DFT results

According to ωB97M-V//r2SCAN+rVV10, SnI4 adsorbed on α-cristobalite SiO2(101) with 4.9 single silanols per nm² (coverage 0.61 per nm², intact) (remark: the same calculation in r2SCAN+rVV10 missed its lab check) has an adsorption energy, defined as E(adsorbate/surface) − E(surface) − E(free adsorbate) of -0.76 eV.

At the rev-vdW-DF2//r2SCAN+rVV10 level, GaEt3 adsorbed on bare Si(100), with buckled dimers (p(2×2)) (coverage 0.85 per nm², intact) (remark: the same calculation in r2SCAN+rVV10 missed its lab check; at best metastable, as a reacted form is lower in r2SCAN+rVV10) shows an adsorption energy, defined as E(adsorbate/surface) − E(surface) − E(free adsorbate) of -1.25 eV.